Simulation summary

According to PET-OMAD-S (machine-learned potential), neutral H in an interstitial position (H(i)) in RuCuAl4 (I422) (24-atom simulation cell, with respect to the elemental phases) has a defect formation energy of 0.25 eV. At the GGA-PBE level, the neutral O vacancy (V(O)) in stishovite (SiO2) (P42/mnm) (supercell of 24 atoms, under silicon-rich conditions) (remark: doubtful: it includes the strain energy of another functional's geometry) shows a defect formation energy of 2.35 eV. According to WC, a neutral Ga vacancy in GaAl3As3Bi (R3m) (32-atom cell, from the pure elements) (remark: doubtful: it includes the strain energy of another functional's geometry) has a defect formation energy of 2.61 eV. According to MACE-MPA-0 (machine-learned potential), a neutral Sn vacancy in Sn2Si3Ge5 (I-4m2) (30-atom cell, from the pure elements) has a defect formation energy of 1.27 eV. According to LAK, the neutral Pb vacancy (V(Pb)) in AgPb (Pm-3m) (supercell of 32 atoms, under silver-rich conditions) (remark: doubtful: it includes the strain energy of another functional's geometry) has a defect formation energy of 0.09 eV. According to LDA, a neutral Te vacancy (site 2 of 4) in SnGe4STe4 (P1) (30-atom cell, from the pure elements) (remark: doubtful: it includes the strain energy of another functional's geometry) has a defect formation energy of 2.98 eV. At the PET-OMAD-S (machine-learned potential) level, neutral antisite Se on the Ge sublattice (Se(Ge)) (site 3 of 4) in ordered Sn0.2Ge0.8Se0.2Te0.8 (Cm) (30-atom simulation cell, with respect to the elemental phases) (remark: doubtful: it includes the strain energy of another functional's geometry) shows a defect formation energy of 0.91 eV. At the vdW-DF-cx level, the neutral Ge vacancy (V(Ge)) in SrPbGe2O6 (P4/mmm) (30-atom simulation cell, with respect to the elemental phases) (remark: doubtful: it includes the strain energy of another functional's geometry) shows a defect formation energy of 5.85 eV. At the MACE-MPA-0 (machine-learned potential) level, neutral antisite Al on the P sublattice (Al(P)) (site 1 of 3) in ordered AlP0.75As0.25 (R3m) (32-atom simulation cell, with respect to the elemental phases) shows a defect formation energy of 3.05 eV. At the GGA-PBEsol level, the neutral Si vacancy (V(Si)) (site 1 of 11) in ordered Ge0.3125Si0.6875 (Pm) (supercell of 32 atoms, under silicon-rich conditions) shows a defect formation energy of 2.38 eV. At the GGA-PBEsol level, the neutral Zr vacancy (V(Zr)) (site 2 of 2) in HfZr2Ti3N6 (P1) (36-atom simulation cell, with respect to the elemental phases) shows a defect formation energy of 3.03 eV. According to GGA-PBE, the neutral Te vacancy (V(Te)) (next to 1 Cd and 3 Zn) in ordered Cd0.5Zn0.5Te (R3m) (28-atom simulation cell, with respect to the elemental phases) has a defect formation energy of 2.45 eV. At the GGA-PBEsol level, the neutral In vacancy (V(In)) (site 3 of 4) in In2AlN3 (P3m1) (36-atom simulation cell, with respect to the elemental phases) shows a defect formation energy of 6.48 eV. According to GGA-PBEsol, neutral antisite Ca on the Sr sublattice (Ca(Sr)) (site 2 of 2) in ordered Sr0.8Ca0.2Cl2 (Immm) (30-atom simulation cell, with respect to the elemental phases) has a defect formation energy of 0.45 eV. According to GGA-PBEsol, a neutral native Zr interstitial (Zr(i)) in Ba2ZrSnO6 (P4/mmm) (30-atom simulation cell, with respect to the elemental phases) has a defect formation energy of 4.26 eV. According to RPBE, neutral Cu in an interstitial position (Cu(i)) in GaAs (P3m1) (supercell of 36 atoms, under gallium-rich conditions) (remark: doubtful: it includes the strain energy of another functional's geometry) has a defect formation energy of 1.72 eV. According to SCAN, the neutral Ti vacancy (V(Ti)) (next to 8 Si and 4 Ta) in ordered Nb0.5Ta0.5TiSi2 (Pmmm) (32-atom simulation cell, with respect to the elemental phases) (remark: doubtful: it includes the strain energy of another functional's geometry) has a defect formation energy of 2.51 eV. According to SevenNet-l3i5 (machine-learned potential), the neutral Co vacancy (V(Co)) in EuCo2Al9 (P6/mmm) (24-atom simulation cell, with respect to the elemental phases) has a defect formation energy of 2.09 eV. According to r²SCAN, the neutral Ge vacancy (V(Ge)) (next to 1 C) in Ge3C (P63mc) (supercell of 32 atoms, under carbon-rich conditions) has a defect formation energy of 1.45 eV. According to r²SCAN, neutral antisite W on the Ta sublattice (W(Ta)) in TaWN2 (Pmm2) (32-atom simulation cell, with respect to the elemental phases) has a defect formation energy of 2.39 eV. According to r²SCAN+rVV10, a neutral P vacancy (site 2 of 7) in GaIn6P7 (R3m) (42-atom cell, from the pure elements) (remark: doubtful: it includes the strain energy of another functional's geometry) has a defect formation energy of 2.73 eV. At the PET-OMat-S (machine-learned potential) level, the neutral Si vacancy (V(Si)) (site 4 of 4) in ordered Zr0.5Ti0.5Si2 (Amm2) (54-atom simulation cell, with respect to the elemental phases) shows a defect formation energy of 1.46 eV. At the revPBE level, the neutral N vacancy (V(N)) (5-fold site) in Ti2SnN3Br (P4/mmm) (28-atom simulation cell, with respect to the elemental phases) (remark: doubtful: it includes the strain energy of another functional's geometry) shows a defect formation energy of 1.37 eV. At the MACE-MPA-0 (machine-learned potential) level, the neutral Ag vacancy (V(Ag)) (10-fold site) in beta-Ag2Te (P21/c) (supercell of 24 atoms, under silver-rich conditions) shows a defect formation energy of 0.16 eV. At the RPBE level, a neutral As-on-B antisite in Al3BAs4 (R3m) (32-atom cell, from the pure elements) (remark: doubtful: it includes the strain energy of another functional's geometry) shows a defect formation energy of 0.21 eV. At the PW91 level, a neutral C vacancy (site 3 of 3) in Al8C3Si3 (P1) (28-atom cell, from the pure elements) (remark: doubtful: it includes the strain energy of another functional's geometry) shows a defect formation energy of 1.30 eV. According to PET-OMat-S (machine-learned potential), the neutral Se vacancy (V(Se)) (site 2 of 2) in Pt3TeS3Se2 (Cm) (27-atom simulation cell, with respect to the elemental phases) (remark: doubtful: it includes the strain energy of another functional's geometry) has a defect formation energy of 1.35 eV. According to PET-OMat-S (machine-learned potential), the neutral Zn vacancy (V(Zn)) (next to 3 S and 1 Se) in ordered ZnS0.5Se0.5 (R3m) (28-atom simulation cell, with respect to the elemental phases) has a defect formation energy of 3.61 eV. According to PBE+D3(BJ), the neutral S vacancy (V(S)) (site 3 of 5) in ordered W0.25Mo0.75S1.25Se0.75 (Pm) (24-atom simulation cell, with respect to the elemental phases) has a defect formation energy of 3.42 eV. At the SevenNet-0 (machine-learned potential) level, a neutral Zn-on-Mg antisite in MgZn3O4 (Pm-3m) (32-atom cell, from the pure elements) shows a defect formation energy of 2.89 eV. According to GGA-PBEsol, neutral Cu in an interstitial position (Cu(i)) in zincblende ZnS (F-43m) (supercell of 32 atoms, under zinc-rich conditions) (remark: doubtful: it includes the strain energy of another functional's geometry) has a defect formation energy of 2.63 eV. At the MACE-MPA-0 (machine-learned potential) level, a neutral Te-on-S antisite in Zn4SSeTe2 (P-42m) (32-atom cell, from the pure elements) shows a defect formation energy of 0.38 eV.